Relaxed structures from a DFT study of the gas-phase protolysis Ta(OH)2Br3 + H2O → Ta(OH)3Br2 + HBr

They can include metastable forms and fragments. Learned potentials proposed many of the starting structures.

A free molecule (3 Br, 2 H, 2 O and 1 Ta atoms, singlet), relaxed in ωB97X-D3(BJ):
8
pbc="F F F"
Ta 0.282 0.012 0.01
Br 1.551 2.072 0.187
Br 1.695 -1.959 -0.07
Br -2.229 -0.071 -0.079
O 0.092 0.123 -1.858
H -0.597 0.134 -2.527
O -0.031 -0.118 1.86
H -0.762 -0.193 2.478

A free molecule (2 Br, 3 H, 3 O and 1 Ta atoms, singlet), relaxed in ωB97X-D3(BJ):
9
pbc="F F F"
Ta -0.188 -0.072 0.136
Br -1.892 -1.63 0.946
Br 2.235 -0.077 0.868
O -0.869 1.131 -1.139
H -0.841 0.916 -2.08
O -0.376 1.138 1.566
H 0.141 1.539 2.268
O 0.475 -1.261 -1.188
H 1.316 -1.684 -1.377

The reactants' complex (3 Br, 4 H, 3 O and 1 Ta atoms, singlet), relaxed in ωB97X-D3(BJ):
11
pbc="F F F"
Ta -0.346 0.321 -0.102
Br -0.549 0.23 2.428
Br -1.442 -1.958 -0.105
Br 1.491 2.001 0.168
O -1.81 1.45 -0.267
H -2.363 1.866 0.403
O 0.009 0.09 -1.912
H 0.312 -0.492 -2.613
O 1.458 -1.06 0.318
H 1.146 -1.846 0.795
H 2.095 -0.602 0.889

An intermediate (3 Br, 4 H, 3 O and 1 Ta atoms, singlet), relaxed in ωB97X-D3(BJ):
11
pbc="F F F"
Ta 0.989 -0.34 0.05
Br 2.642 1.487 0.164
Br 2.65 -2.092 0.295
Br -2.682 -0.429 -0.055
O 0.146 -0.953 -1.466
H -0.844 -1 -1.472
O -0.032 -0.636 1.537
H -1.027 -0.684 1.384
O -0.323 1.396 -0.341
H -0.235 2.196 0.196
H -1.285 1.055 -0.294
